Simulation summary

When one He atom in Si44N62H26 model of a-SiN:H with 20% hydrogen content (at one cell's bottleneck, in a ring of 6 Si and 6 N atoms, centred 1.3 Å from the nearest atom of the undisturbed glass, closest contact He to H 1.67 Å) is calculated with r2SCAN+rVV10 (remark: the glass is a bond-switching model), the distance covered in the barrier-crossing hop is 3.6 Å, the maximum net displacement of a glass atom in the jump over the barrier is 0.2 Å, the single-hop migration barrier from the shallower site (coarser settings) is 0.53 eV and the diffusion barrier of that individual hop from its more stable site, with coarser settings is 1.13 eV.
When one triplet O2 molecule in hydrogenated amorphous silicon carbide (SiC:H) with 42% H (modelled as Si40C44H60) (at one cell's bottleneck, in a ring of 9 Si and 9 C atoms, centred 1.55 Å from the nearest atom of the undisturbed glass, closest contact O to H 1.79 Å) is calculated with r2SCAN+rVV10 (remark: the glass is a bond-switching model; the search can miss sites where the gas takes an electron or reacts), the distance covered in the barrier-crossing hop is 5.7 Å, the maximum net displacement of a glass atom in the jump over the barrier is 1.1 Å, the single-hop migration barrier from the shallower site (coarser settings) is 1.12 eV and the diffusion barrier of that individual hop from its more stable site, with coarser settings is 1.85 eV.
When one Ne atom in amorphous sp²-bonded BN (at one cell's bottleneck, in a ring of 8 B and 8 N atoms, centred 2.15 Å from the nearest atom of the undisturbed glass, closest contact Ne to N 2.33 Å) is calculated with r2SCAN+rVV10 (remark: the glass is a bond-switching model), the distance covered in the barrier-crossing hop is 5.7 Å, the maximum net displacement of a glass atom in the jump over the barrier is 0.1 Å, the single-hop migration barrier from the shallower site (coarser settings) is 0.61 eV and the diffusion barrier of that individual hop from its more stable site, with coarser settings is 0.78 eV.
We ran r2SCAN+rVV10 on one Ne atom in low-density amorphous SiO2 (at one cell's bottleneck, centred 3.08 Å from the nearest atom of the undisturbed glass, closest contact Ne to O 3.08 Å) (remark: the glass is a bond-switching model; the barrier is only a lower bound for its path; a lower path may be missing; the top is approximate, as no saddle converged) and found that its distance covered in the barrier-crossing hop is 1.3 Å, its maximum net displacement of a glass atom in the jump over the barrier is 0.0 Å, its single-hop migration barrier from the shallower site (coarser settings) is 0.00 eV and its diffusion barrier of that individual hop from its more stable site, with coarser settings is 0.01 eV.
We ran r2SCAN+rVV10 on one N2 molecule in hydrogenated amorphous silicon carbonitride (SiCN:H) with 21% H (modelled as Si46N32C26H28) (at one cell's bottleneck, in a ring of 9 Si, 4 C and 5 N atoms, centred 1.38 Å from the nearest atom of the undisturbed glass, closest contact N to H 1.92 Å) (remark: the glass is a bond-switching model; for the intact gas, which may also react with the glass) and found that its distance covered in the barrier-crossing hop is 6.2 Å, its maximum net displacement of a glass atom in the jump over the barrier is 0.4 Å, its single-hop migration barrier from the shallower site (coarser settings) is 1.59 eV and its diffusion barrier of that individual hop from its more stable site, with coarser settings is 2.24 eV.
We ran r2SCAN+rVV10 on one triplet O2 molecule in porous organosilicate glass (SiCOH) with two methyl groups to three Si (modelled as Si27C18O45H54) (at one cell's bottleneck, centred 2.66 Å from the nearest atom of the undisturbed glass, closest contact O to H 2.69 Å) (remark: the glass is a bond-switching model; the search can miss sites where the gas takes an electron or reacts; the top is approximate, as no saddle converged) and found that its distance covered in the barrier-crossing hop is 4.3 Å, its maximum net displacement of a glass atom in the jump over the barrier is 0.1 Å, its single-hop migration barrier from the shallower site (coarser settings) is 0.02 eV and its diffusion barrier of that individual hop from its more stable site, with coarser settings is 0.07 eV.
When one H2 molecule in hydrogenated a-C containing 36 atom % H (C96H54 supercell) (at one cell's bottleneck, centred 1.69 Å from the nearest atom of the undisturbed glass, closest contact H to H 1.77 Å) is calculated with r2SCAN+rVV10 (remark: the glass is a bond-switching model), the distance covered in the barrier-crossing hop is 3.4 Å, the maximum net displacement of a glass atom in the jump over the barrier is 0.5 Å, the single-hop migration barrier from the shallower site (coarser settings) is 0.18 eV and the diffusion barrier of that individual hop from its more stable site, with coarser settings is 0.64 eV.
When one N2 molecule in organosilicate glass (SiCOH) with 25% of its bridges as Si-CH2-Si (Si32C16O48H32 model) (at one cell's bottleneck, in a ring of 8 Si, 2 C and 6 O atoms, centred 1.65 Å from the nearest atom of the undisturbed glass, closest contact N to H 2.45 Å) is calculated with r2SCAN+rVV10 (remark: the glass is a bond-switching model), the distance covered in the barrier-crossing hop is 10 Å, the maximum net displacement of a glass atom in the jump over the barrier is 0.2 Å, the single-hop migration barrier from the shallower site (coarser settings) is 0.77 eV and the diffusion barrier of that individual hop from its more stable site, with coarser settings is 0.81 eV.
When one Kr atom in Si2N2O (amorphous) (at one cell's bottleneck, in a ring of 6 Si, 2 N and 4 O atoms, centred 1.98 Å from the nearest atom of the undisturbed glass, closest contact Kr to N 2.44 Å) is calculated with r2SCAN+rVV10 (remark: a learned potential made the glass), the distance covered in the barrier-crossing hop is 5.6 Å, the maximum net displacement of a glass atom in the jump over the barrier is 0.3 Å, the single-hop migration barrier from the shallower site (coarser settings) is 2.22 eV and the diffusion barrier of that individual hop from its more stable site, with coarser settings is 5.37 eV.
When one Ar atom in amorphous ZrO2 (at one cell's bottleneck, in a ring of 5 Zr and 5 O atoms, centred 1.75 Å from the nearest atom of the undisturbed glass, closest contact Ar to O 2.45 Å) is calculated with r2SCAN+rVV10 (remark: a learned potential made the glass; bonds of the glass change; a lower path may be missing), the distance covered in the barrier-crossing hop is 5.1 Å, the maximum net displacement of a glass atom in the jump over the barrier is 3.3 Å, the single-hop migration barrier from the shallower site (coarser settings) is 2.62 eV and the diffusion barrier of that individual hop from its more stable site, with coarser settings is 3.70 eV.
We ran r2SCAN+rVV10 on one Ne atom in Si3N4 (amorphous) (at one cell's bottleneck, in a ring of 5 Si and 5 N atoms, centred 1.69 Å from the nearest atom of the undisturbed glass, closest contact Ne to N 2.07 Å) (remark: a learned potential made the glass) and found that its distance covered in the barrier-crossing hop is 4.1 Å, its maximum net displacement of a glass atom in the jump over the barrier is 0.3 Å, its single-hop migration barrier from the shallower site (coarser settings) is 1.14 eV and its diffusion barrier of that individual hop from its more stable site, with coarser settings is 2.13 eV.
We ran r2SCAN+rVV10 on one CO2 molecule in amorphous SiOCN with 11% H (modelled as Si40O40N18C10H14) (at one cell's bottleneck, in a ring of 10 Si, 3 C and 7 O atoms, centred 1.48 Å from the nearest atom of the undisturbed glass, closest contact O to H 2.06 Å) (remark: the glass is a bond-switching model; for the intact gas, which may also react with the glass) and found that its distance covered in the barrier-crossing hop is 3.4 Å, its maximum net displacement of a glass atom in the jump over the barrier is 1.3 Å, its single-hop migration barrier from the shallower site (coarser settings) is 0.20 eV and its diffusion barrier of that individual hop from its more stable site, with coarser settings is 0.80 eV.
We ran r2SCAN+rVV10 on one Ne atom in hydrogenated amorphous silicon carbonitride (a-SiCN:H, 39 at.% H, Si36N22C28H54 cell) (at one cell's bottleneck, in a ring of 12 Si, 5 C and 7 N atoms, centred 1.75 Å from the nearest atom of the undisturbed glass, closest contact Ne to H 2.01 Å) (remark: the glass is a bond-switching model) and found that its distance covered in the barrier-crossing hop is 6.4 Å, its maximum net displacement of a glass atom in the jump over the barrier is 0.1 Å, its single-hop migration barrier from the shallower site (coarser settings) is 0.78 eV and its diffusion barrier of that individual hop from its more stable site, with coarser settings is 0.80 eV.
When one CO2 molecule in H-free amorphous silicon oxycarbide with 9 at.% C (Si42C10O64 model) (at one cell's bottleneck, in a ring of 6 Si, 2 C and 4 O atoms, centred 1.61 Å from the nearest atom of the undisturbed glass, closest contact O to O 2.32 Å) is calculated with r2SCAN+rVV10 (remark: the glass is a bond-switching model; for the intact gas, which may also react with the glass), the distance covered in the barrier-crossing hop is 8.1 Å, the maximum net displacement of a glass atom in the jump over the barrier is 0.1 Å, the single-hop migration barrier from the shallower site (coarser settings) is 3.32 eV and the diffusion barrier of that individual hop from its more stable site, with coarser settings is 3.44 eV.
When one H2 molecule in HfO2 (amorphous) (at one cell's bottleneck, in a ring of 4 Hf and 4 O atoms, centred 1.8 Å from the nearest atom of the undisturbed glass, closest contact H to O 1.74 Å) is calculated with r2SCAN+rVV10 (remark: a learned potential made the glass; for the intact gas, which may also react with the glass), the distance covered in the barrier-crossing hop is 2.7 Å, the maximum net displacement of a glass atom in the jump over the barrier is 0.5 Å, the single-hop migration barrier from the shallower site (coarser settings) is 0.14 eV and the diffusion barrier of that individual hop from its more stable site, with coarser settings is 0.77 eV.
We ran r2SCAN+rVV10 on one NH3 molecule in amorphous SiO2 with one OH group to six Si (modelled as Si36O75H6) (at one cell's bottleneck, in a ring of 10 Si and 10 O atoms, centred 2.37 Å from the nearest atom of the undisturbed glass, closest contact H to O 1.88 Å) (remark: the glass is a bond-switching model; a lower path may be missing) and found that its distance covered in the barrier-crossing hop is 3.8 Å, its maximum net displacement of a glass atom in the jump over the barrier is 0.2 Å, its single-hop migration barrier from the shallower site (coarser settings) is 0.39 eV and its diffusion barrier of that individual hop from its more stable site, with coarser settings is 0.67 eV.